Relaxed structures from a DFT study of an O vacancy near the interface of nitrided SiO2 on the polar faces of 4H-SiC

They can include metastable forms and reference structures, such as a clean host or a free molecule. Learned potentials proposed many of the starting structures, and made any amorphous part.

A periodic cell (C166H6N26O123Si244, charge +2), relaxed in HSE06:
565
Lattice="10.6704 11.089 0 -11.524 11.089 0 -0.4669 -0.38 26.8402" pbc="T T T"
C -3.534 11.794 0.561
C 7.566 11.791 0.563
C 0.184 7.958 0.739
C -9.493 13.158 0.72
C 1.606 13.159 0.736
C 2.864 18.384 0.703
C -0.217 19.037 0.693
C -0.969 2.94 0.827
C -4.755 6.52 0.756
C -1.393 14.034 0.822
C -5.177 17.612 0.764
C 1.212 5.07 0.894
N -2.719 8.793 0.921
N 8.38 8.791 0.912
N -5.688 9.57 0.893
N 5.418 9.576 0.901
N -0.554 10.977 0.93
N 10.547 10.974 0.919
N -6.516 12.47 0.946
C 0.79 16.152 0.884
N -1.842 5.833 1.037
N -8.644 10.253 0.962
N 2.451 10.255 0.962
N 4.582 12.468 0.951
N -4.428 14.704 0.993
N 6.673 14.7 0.996
N -7.329 15.378 0.998
N 3.771 15.376 0.997
N -2.273 16.916 1.032
C 3.337 7.316 1.081
Si -6.068 7.856 1.301
Si 5.102 7.892 1.331
Si -3.995 10.013 1.28
Si 7.125 10.021 1.282
Si -1.798 12.233 1.333
Si 9.307 12.222 1.333
Si 1.569 19.641 1.348
Si -1.468 20.379 1.315
Si 0.763 3.328 1.447
Si -3.054 7.084 1.428
Si 1.962 8.592 1.351
Si -1.064 9.308 1.35
Si -6.956 10.758 1.385
Si 4.143 10.774 1.395
Si -9.943 11.415 1.375
Si 1.144 11.43 1.383
Si -4.84 12.993 1.37
Si 6.259 12.996 1.373
Si -7.764 13.669 1.384
Si 3.335 13.687 1.389
Si 0.338 14.43 1.449
Si 2.521 16.611 1.444
Si -3.46 18.171 1.426
Si -2.323 4.139 1.46
Si 2.943 5.473 1.463
Si -0.166 6.254 1.518
Si -2.744 15.229 1.456
Si -5.675 15.867 1.459
Si 5.418 15.872 1.454
Si -0.581 17.343 1.485
C -6.103 7.775 3.213
C 4.983 7.772 3.246
C -0.979 9.247 3.245
C -3.969 10.034 3.204
C 7.131 10.033 3.203
C -1.842 12.227 3.233
C 9.256 12.223 3.231
C 1.566 19.588 3.241
C -1.396 20.329 3.224
C 0.743 3.332 3.309
C -2.266 4.09 3.32
C 2.877 5.561 3.332
C -3.121 7.06 3.297
C 1.992 8.495 3.261
C -6.955 10.735 3.266
C 4.141 10.735 3.271
C -9.945 11.471 3.261
C 1.152 11.472 3.267
C -4.813 12.948 3.257
C 6.284 12.947 3.259
C -7.811 13.68 3.274
C 3.287 13.683 3.278
C 0.32 14.426 3.311
C -2.693 15.18 3.318
C -5.668 15.922 3.318
C 5.43 15.921 3.317
C 2.457 16.656 3.309
C -0.545 17.378 3.333
C -3.543 18.148 3.295
C -0.123 6.288 3.354
Si 0.299 1.601 3.9
Si 2.447 3.812 3.935
Si -0.554 4.557 3.945
Si -3.543 5.332 3.939
Si 4.584 6.051 3.935
Si 1.582 6.783 3.939
Si -1.416 7.543 3.93
Si -4.402 8.302 3.876
Si 6.724 8.307 3.883
Si -7.387 9.006 3.876
Si 3.704 9.019 3.894
Si 0.708 9.754 3.896
Si -2.268 10.496 3.871
Si 8.844 10.488 3.863
Si -5.249 11.232 3.894
Si 5.852 11.235 3.897
Si -8.237 11.955 3.905
Si 2.859 11.966 3.911
Si -0.13 12.7 3.902
Si -3.118 13.445 3.906
Si 7.98 13.443 3.906
Si -6.096 14.176 3.912
Si 5.001 14.183 3.913
Si 2.027 14.923 3.928
Si -0.975 15.653 3.938
Si -3.963 16.419 3.939
Si 4.156 17.155 3.919
Si 1.166 17.878 3.921
Si -1.828 18.63 3.92
Si 0.298 20.828 3.885
C 0.299 1.606 5.786
C 2.446 3.833 5.81
C -0.55 4.567 5.817
C -3.542 5.326 5.814
C 4.579 6.062 5.809
C 1.587 6.792 5.817
C -1.413 7.539 5.808
C -4.405 8.285 5.78
C 6.693 8.283 5.78
C -7.387 9.004 5.78
C 3.709 9.006 5.789
C 0.727 9.737 5.786
C -2.264 10.483 5.769
C 8.836 10.479 5.763
C -5.25 11.228 5.791
C 5.848 11.228 5.792
C -8.235 11.962 5.795
C 2.863 11.964 5.799
C -0.128 12.697 5.789
C -3.113 13.441 5.795
C 7.984 13.439 5.793
C -6.092 14.183 5.796
C 5.005 14.183 5.798
C 2.02 14.924 5.808
C -0.975 15.659 5.813
C -3.967 16.414 5.813
C 4.153 17.153 5.802
C 1.161 17.881 5.807
C -1.836 18.627 5.801
C 0.3 20.825 5.779
Si 0.732 3.331 6.417
Si -2.268 4.083 6.413
Si 2.875 5.56 6.426
Si -0.133 6.303 6.42
Si -3.124 7.051 6.427
Si -6.105 7.785 6.424
Si 4.994 7.784 6.428
Si 2.005 8.515 6.435
Si -0.985 9.26 6.421
Si -3.972 9.999 6.415
Si 7.129 10.003 6.414
Si -6.957 10.727 6.418
Si 4.141 10.734 6.423
Si -9.943 11.457 6.403
Si 1.154 11.463 6.408
Si -1.835 12.2 6.404
Si 9.262 12.198 6.4
Si -4.817 12.948 6.423
Si 6.279 12.951 6.424
Si -7.794 13.685 6.417
Si 3.301 13.692 6.419
Si 0.31 14.425 6.417
Si -2.689 15.172 6.414
Si -5.669 15.909 6.43
Si 5.423 15.914 6.429
Si 2.449 16.654 6.421
Si -0.553 17.393 6.417
Si -3.542 18.136 6.426
Si 1.581 19.602 6.427
Si -1.405 20.347 6.418
C -1.408 1.102 8.275
C 0.736 3.334 8.293
C -2.272 4.087 8.281
C -5.251 4.82 8.314
C 2.879 5.561 8.298
C -0.135 6.308 8.291
C -3.119 7.045 8.316
C -6.106 7.777 8.313
C 4.993 7.777 8.313
C -9.092 8.51 8.323
C 2.005 8.512 8.326
C -0.979 9.261 8.311
C -3.972 9.994 8.306
C 7.126 9.993 8.303
C -6.958 10.725 8.312
C 4.139 10.726 8.315
C -9.939 11.451 8.28
C 1.156 11.452 8.284
C -1.834 12.192 8.28
C 6.278 12.95 8.31
C -4.817 12.95 8.309
C -7.789 13.69 8.29
C 3.305 13.691 8.294
C 0.31 14.424 8.296
C -2.696 15.177 8.283
C -5.674 15.909 8.312
C 2.45 16.651 8.297
C -0.56 17.397 8.29
C -3.543 18.134 8.314
C -1.404 20.349 8.307
Si -1.007 2.835 8.864
Si -3.968 3.591 8.936
Si 1.163 5.093 8.885
Si -1.834 5.803 8.929
Si -4.828 6.546 8.944
Si -2.687 8.772 8.941
Si -5.678 9.493 8.948
Si 5.421 9.495 8.948
Si -11.639 10.982 8.934
Si -0.544 10.983 8.939
Si -3.537 11.717 8.936
Si 7.56 11.718 8.934
Si -6.525 12.452 8.938
Si 4.57 12.455 8.942
Si -9.487 13.163 8.884
Si 1.608 13.166 8.891
Si -1.431 13.926 8.869
Si -4.391 14.679 8.937
Si -7.376 15.412 8.945
Si 3.714 15.415 8.948
Si 0.737 16.184 8.892
Si -2.254 16.892 8.934
Si -5.25 17.634 8.944
Si -3.11 19.861 8.94
Si -7.81 7.278 8.958
Si 3.289 7.279 8.955
Si 0.29 8.022 8.95
Si -8.667 10.233 8.954
Si 2.43 10.237 8.956
Si -0.134 19.109 8.952
C -1.013 2.833 10.71
C 1.166 5.104 10.741
C -9.476 13.152 10.741
C -1.439 13.92 10.716
C -3.961 3.595 10.828
C -1.83 5.798 10.826
C -4.824 6.542 10.838
C -2.683 8.778 10.834
C -5.682 9.481 10.847
C 5.414 9.482 10.845
C -11.632 10.991 10.836
C -0.536 10.988 10.845
C -3.535 11.72 10.831
C 7.562 11.721 10.829
C -6.529 12.451 10.83
C 4.565 12.453 10.835
C 1.618 13.15 10.752
C -4.384 14.684 10.828
C -7.372 15.413 10.847
C 0.738 16.194 10.751
C -2.251 16.888 10.832
C -5.248 17.632 10.836
C -3.109 19.867 10.83
C -7.818 7.267 10.863
C 3.28 7.27 10.858
C 0.278 8.016 10.857
C -8.673 10.226 10.863
C 2.424 10.23 10.865
C 3.715 15.413 10.853
C -0.147 19.104 10.857
Si 0.733 3.329 11.13
Si 0.305 14.421 11.143
Si -1.387 1.141 11.431
Si -2.234 4.06 11.43
Si -3.11 7.046 11.427
Si 7.121 9.998 11.45
Si -1.816 12.231 11.437
Si -4.824 12.96 11.436
Si 6.273 12.96 11.437
Si -2.657 15.151 11.435
Si -3.532 18.135 11.431
Si -5.241 4.817 11.466
Si 2.85 5.534 11.467
Si -0.126 6.271 11.464
Si -6.113 7.749 11.491
Si 4.989 7.749 11.486
Si -9.113 8.493 11.483
Si 1.985 8.499 11.471
Si -0.982 9.278 11.473
Si -3.979 9.999 11.453
Si -6.957 10.724 11.458
Si 4.141 10.725 11.46
Si -9.933 11.481 11.497
Si 1.161 11.48 11.507
Si -7.817 13.685 11.453
Si 3.276 13.686 11.462
Si -5.656 15.908 11.473
Si 2.416 16.627 11.49
Si -0.547 17.363 11.487
Si -1.405 20.368 11.471
C 0.735 3.324 12.853
C 0.307 14.411 12.867
C -1.368 1.171 13.33
C -3.101 7.054 13.295
C -3.986 10.008 13.34
C 7.11 10.008 13.334
C -6.959 10.71 13.346
C -1.796 12.254 13.336
C -4.839 12.971 13.304
C 6.257 12.972 13.305
C -3.524 18.146 13.293
C -2.197 4.05 13.354
C -5.207 4.824 13.373
C 2.831 5.495 13.397
C -0.132 6.244 13.412
C -6.13 7.718 13.413
C 4.97 7.717 13.407
C -9.131 8.482 13.367
C 1.967 8.488 13.362
C -0.991 9.302 13.393
C 4.137 10.709 13.352
C -7.833 13.7 13.359
C 3.257 13.695 13.37
C -2.619 15.135 13.351
C -5.616 15.918 13.386
C 2.395 16.587 13.427
C -0.555 17.338 13.438
C -1.412 20.4 13.377
C -9.93 11.504 13.484
C 1.16 11.494 13.512
Si 0.363 1.835 13.877
Si -2.691 2.354 13.92
Si 2.218 3.73 13.86
Si -0.373 4.373 13.874
Si -3.461 5.321 13.887
Si -1.42 7.568 13.934
Si -7.417 8.982 13.923
Si 3.692 8.979 13.912
Si -2.298 10.553 13.948
Si 8.805 10.552 13.936
Si -5.27 11.25 13.939
Si 5.832 11.248 13.939
Si -0.072 12.928 13.896
Si -3.117 13.445 13.918
Si 1.781 14.822 13.883
Si -0.8 15.469 13.892
Si -3.856 16.419 13.916
Si -1.845 18.67 13.949
Si 4.555 5.956 14.04
Si 1.569 6.728 13.987
Si -4.403 8.263 13.961
Si 6.704 8.262 13.961
Si -8.187 11.976 13.995
Si 2.908 11.974 14.009
Si -6.1 14.215 13.98
Si 4.991 14.212 13.983
Si -6.55 5.958 14.051
Si -10.381 9.741 14.06
Si 0.707 9.73 14.068
Si 1.138 17.821 14.079
C 0.755 3.304 15.164
C 0.305 14.387 15.18
H -4.372 8.256 15.443
H 6.71 8.257 15.442
O -3.248 5.453 15.515
O -7.615 8.944 15.544
O 3.486 8.915 15.543
O -3.561 16.542 15.527
O -2.705 2.189 15.559
O -2.535 10.724 15.592
O 8.554 10.738 15.569
O -7.879 12.062 15.616
O 3.222 12.053 15.631
O -3.128 13.272 15.555
O 4.528 5.667 15.681
N -1.576 7.723 15.677
N -5.218 11.5 15.682
N 5.878 11.5 15.681
N -6.146 14.193 15.741
N 4.953 14.195 15.746
O 4.136 16.762 15.693
N -2.018 18.866 15.66
N 1.611 6.771 15.773
N 0.718 9.357 15.843
N 0.304 20.519 15.803
N 1.207 17.889 15.856
Si 2.137 8.396 16.245
Si -3.599 11.843 16.184
Si 7.5 11.84 16.181
H 0.745 3.25 16.254
Si -8.973 8.444 16.277
Si -6.464 12.556 16.279
Si 4.641 12.557 16.284
H 0.288 14.363 16.268
Si -2.169 6.265 16.373
Si -2.526 17.408 16.419
O -0.798 5.342 16.511
Si -0.636 8.715 16.704
Si -6.512 15.581 16.721
Si 4.59 15.582 16.73
O -1.156 16.535 16.687
Si -1.047 19.865 16.687
Si 0.604 6.052 16.922
Si 0.187 17.351 17.171
O -4.978 5.174 17.731
O -5.407 16.271 17.696
O -3.292 17.851 17.741
O -0.397 18.775 17.713
O -2.818 6.677 17.761
O -0.044 7.452 17.768
O 2.509 8.346 17.791
O -8.524 8.454 17.805
O 7.492 11.945 17.761
O -3.594 11.962 17.762
O -7.603 15.017 17.824
O 3.501 15.013 17.832
O -1.75 20.781 17.819
O -1.257 9.553 17.917
O -6.619 12.605 17.893
O 4.497 12.606 17.901
O 1.1 5.537 18.398
Si -4.203 6.336 18.529
Si -4.637 17.43 18.511
O 0.732 16.752 18.6
O -5.067 7.693 18.675
O 5.978 7.673 18.687
Si -7.53 13.669 18.736
Si 3.578 13.667 18.742
O 0.288 0.645 18.817
O -0.147 11.709 18.803
O 2.101 13.038 18.922
O -9.013 13.076 18.951
Si -1.08 10.46 19.245
Si -1.506 21.555 19.21
Si 0.381 6.719 19.302
Si 2.478 8.829 19.316
Si -8.624 8.86 19.346
O 6.025 10.335 19.316
O -5.072 10.354 19.297
O 2.05 10.376 19.344
Si -3.902 11.479 19.26
Si 7.202 11.459 19.261
O -9.005 10.429 19.403
Si 1.3 11.809 19.535
Si -9.801 11.829 19.566
Si -5.547 8.848 19.714
Si 5.546 8.83 19.727
O -2.531 10.811 19.756
O 8.575 10.822 19.776
O -3.623 5.832 19.947
O 3.942 8.739 19.939
O -7.132 8.752 19.945
O -4.08 16.894 19.921
O 1.401 7.754 19.994
Si 0.259 17.474 20.017
O -0.889 6.187 20.126
O -4.085 12.817 20.137
O 7.002 12.811 20.12
O -1.377 17.307 20.113
O 1.012 18.931 20.077
O -6.899 13.867 20.201
O 4.176 13.872 20.219
O -0.373 9.808 20.585
O -0.798 20.91 20.557
Si -2.714 16.616 20.744
O -2.147 3.878 20.837
Si -2.273 5.496 20.762
O -2.6 14.99 20.869
O -4.864 8.483 21.122
O 1.001 11.952 21.13
O 6.189 8.461 21.151
O -10.122 11.976 21.161
Si -3.171 2.697 21.318
Si -3.608 13.808 21.338
O 0.764 16.765 21.389
Si -6.401 13.692 21.721
Si 4.712 13.715 21.732
Si -10.891 10.692 21.821
Si 0.211 10.708 21.835
O -4.991 14.474 21.879
O 6.133 14.491 21.851
O -2.475 6.104 22.232
O -3.475 10.444 22.151
O 7.586 10.427 22.166
O -6.085 12.164 22.169
O 5.052 12.184 22.162
O -2.956 17.246 22.204
O -2.456 1.838 22.492
Si -4.469 9.227 22.481
Si 6.59 9.215 22.505
O -2.889 12.948 22.51
O -7.56 14.202 22.713
O -0.581 0.053 22.763
O -9.833 9.942 22.794
O 1.266 9.967 22.811
O -0.994 11.191 22.761
O 3.59 14.215 22.762
Si -2.554 11.446 23.006
Si 8.538 11.42 22.999
Si 0.872 16.872 22.991
O 2.343 7.131 23.055
O -5.75 9.819 23.256
O 5.293 9.823 23.252
O -3.714 8.164 23.387
O 7.311 8.164 23.449
O 1.922 4.515 23.485
Si -3.373 6.607 23.466
Si -6.229 11.326 23.546
Si 4.869 11.352 23.534
O 1.424 15.457 23.509
Si -3.781 17.711 23.487
O 1.916 18.009 23.459
O -4.718 5.731 23.648
O -5.103 16.794 23.686
O 3.303 11.38 23.848
O -0.512 17.195 23.751
Si 1.479 5.997 23.873
O -0.102 6.16 23.896
O -7.786 11.306 23.893
Si 3.21 3.671 24.005
Si 2.771 14.765 24.03
Si -9.062 10.371 24.157
Si 2.053 10.431 24.151
Si 3.016 7.628 24.475
O -2.895 11.113 24.569
O 8.195 11.108 24.567
O -6.516 7.338 24.692
O 4.562 7.288 24.665
O 4.259 4.63 24.781
Si 5.309 5.847 24.83
Si -5.807 5.885 24.828
O -2.529 6.531 24.823
Si -8.113 7.533 24.798
O 5.717 11.946 24.796
O -5.373 11.958 24.789
O 3.772 15.79 24.774
O -2.869 17.648 24.797
O -8.555 9.062 24.929
O 2.639 9.115 24.882
O -8.926 13.672 25.026
O -10.013 11.247 25.121
O 2.223 13.655 25.077
Si -1.39 17.145 25.105
O -0.063 2.188 25.229
Si -1.071 6.062 25.205
O 1.105 11.252 25.151
O -0.471 13.272 25.236
O 2.144 6.506 25.33
O -2.833 2.36 25.374
O -3.245 13.456 25.372
O -1.162 4.475 25.524
Si 7.179 11.946 25.525
Si -3.914 11.957 25.524
O -1.557 15.571 25.492
Si 1.416 1.671 25.679
Si 1.008 12.777 25.701
Si -1.787 14.011 25.845
Si -1.379 2.906 25.855
O 2.117 17.811 26.141
O -0.719 18.232 26.142
O -4.989 5.881 26.215
O -0.404 7.176 26.208
O -5.421 17.019 26.224
H 0.778 4.693 26.646
H 0.362 15.777 26.635
